Relaxed structures from a DFT study of the Ta-terminated rock-salt TaN(111) / hcp Ru(0001) junction

They can include metastable forms and reference structures, such as a clean host or a free molecule. Learned potentials proposed many of the starting structures, and made any amorphous part.

The stack (N12Ru20Ta12), relaxed in r2SCAN under constraints:
44
Lattice="5.3967 0 0 -2.6984 4.6737 0 0 0 33" pbc="T T F"
N 1.799 0 6.5
N -0.899 1.558 6.5
N 1.799 3.116 6.5
Ta 3.598 0 7.765
Ta 0.899 1.558 7.765
Ta -1.799 3.116 7.765
N 0 0 9.03
N 2.698 1.558 9.03
N 0 3.116 9.03
Ta 1.799 0 10.296
Ta -0.899 1.558 10.296
Ta 1.799 3.116 10.296
N 3.598 0 11.561
N 0.899 1.558 11.561
N -1.799 3.116 11.561
Ta 0 0 12.826
Ta 2.698 1.558 12.826
Ta 0 3.116 12.826
N 1.799 3.115 14.005
N 1.8 0 14.115
N -0.898 1.558 14.139
Ta 0.934 1.598 15.368
Ta 3.546 3.127 15.367
Ta 0.917 4.623 15.368
Ru 0.366 0.681 17.578
Ru 3.106 0.898 17.577
Ru -0.775 3.087 17.575
Ru 1.798 3.113 17.57
Ru 1.763 1.552 19.745
Ru 4.496 1.556 19.732
Ru -2.229 3.863 19.745
Ru 0.462 3.925 19.744
Ru 0.443 0.77 21.866
Ru 3.143 0.786 21.866
Ru -0.891 3.112 21.866
Ru 1.798 3.114 21.85
Ru 1.798 1.554 23.99
Ru 4.496 1.554 23.99
Ru 0.448 3.891 23.99
Ru 3.147 3.891 23.99
Ru 0.448 0.775 26.124
Ru 3.147 0.775 26.124
Ru -0.901 3.112 26.124
Ru 1.798 3.112 26.124

The stack (N12Ru20Ta12), relaxed in r2SCAN under constraints:
44
Lattice="5.3967 0 0 -2.6984 4.6737 0 0 0 33" pbc="T T F"
N 1.799 0 6.5
N -0.899 1.558 6.5
N 1.799 3.116 6.5
Ta 3.598 0 7.765
Ta 0.899 1.558 7.765
Ta -1.799 3.116 7.765
N 0 0 9.03
N 2.698 1.558 9.03
N 0 3.116 9.03
Ta 1.799 0 10.296
Ta -0.899 1.558 10.296
Ta 1.799 3.116 10.296
N 3.598 0 11.561
N 0.899 1.558 11.561
N -1.799 3.116 11.561
Ta 0 0 12.826
Ta 2.698 1.558 12.826
Ta 0 3.116 12.826
N -0.863 1.559 14.07
N 1.781 3.147 14.066
N -0.914 4.64 14.063
Ta 3.557 0.064 15.343
Ta 0.976 1.558 15.337
Ta 3.558 3.05 15.341
Ru -0.116 1.584 17.587
Ru 2.713 1.557 17.579
Ru 1.405 3.761 17.584
Ru -1.242 3.993 17.583
Ru 4.054 0.742 19.741
Ru 1.337 0.802 19.739
Ru 0.015 3.113 19.716
Ru 2.748 3.126 19.743
Ru 2.712 1.556 21.839
Ru 0.005 1.558 21.862
Ru -1.329 3.9 21.862
Ru 1.367 3.884 21.862
Ru 1.364 0.779 23.987
Ru 4.062 0.779 23.987
Ru 0.014 3.116 23.987
Ru 2.713 3.116 23.987
Ru 0.014 1.558 26.121
Ru 2.713 1.558 26.121
Ru -1.335 3.895 26.121
Ru 1.364 3.895 26.121

The stack (N12Ru20Ta12), relaxed in r2SCAN under constraints:
44
Lattice="5.3967 0 0 -2.6984 4.6737 0 0 0 33" pbc="T T F"
N 1.799 0 6.5
N -0.899 1.558 6.5
N 1.799 3.116 6.5
Ta 3.598 0 7.765
Ta 0.899 1.558 7.765
Ta -1.799 3.116 7.765
N 0 0 9.03
N 2.698 1.558 9.03
N 0 3.116 9.03
Ta 1.799 0 10.296
Ta -0.899 1.558 10.296
Ta 1.799 3.116 10.296
N 3.598 0 11.561
N 0.899 1.558 11.561
N -1.799 3.116 11.561
Ta 0 0 12.826
Ta 2.698 1.558 12.826
Ta 0 3.116 12.826
N -0.897 4.673 14.011
N 4.496 1.558 14.137
N 1.799 3.118 14.114
Ta 0.933 1.522 15.38
Ta -1.784 3.163 15.381
Ta 0.85 4.664 15.384
Ru 1.798 0 17.541
Ru 4.641 0.023 17.559
Ru 3.1 2.205 17.561
Ru 0.361 2.445 17.56
Ru 4.497 1.554 19.749
Ru 1.75 1.559 19.765
Ru 3.174 3.848 19.766
Ru 0.478 3.937 19.767
Ru 0.447 0.777 21.914
Ru 3.146 0.783 21.913
Ru -0.898 3.116 21.913
Ru 1.798 3.116 21.917
Ru 1.798 1.556 24.023
Ru 4.497 1.556 24.023
Ru 0.449 3.893 24.023
Ru 3.148 3.893 24.023
Ru 0.449 0.777 26.156
Ru 3.148 0.777 26.156
Ru -0.9 3.114 26.156
Ru 1.798 3.114 26.156
